Simulation summary

According to HSE06, the (110) surface of cubic CaAuBi (space group F-43m) (d_slab = 4.8 Å) has a calculated band gap of 0.27 eV.
At the r2SCAN+D3(BJ) level, the Sn_{Bi} defect (site 2 of 2) in rhombohedral CaBi2ZrO6 (space group R3) (substituted fraction x = 1/8) shows a calculated widest gap near the Fermi level of 1.492 eV and a calculated gap between filled and empty levels of 0.771 eV.
At the PBEsol level, the (11-20) surface of trigonal LaCuS2 (space group P3m1) (d_slab = 12.1 Å) shows a surface energy of 0.53 J/m2.
According to PBEsol, the Sb_{Si} defect in orthorhombic SnSiGe2 (space group Amm2) (substituted fraction x = 1/8) (remark: doubtful) has a substitution energy of 0.42 eV.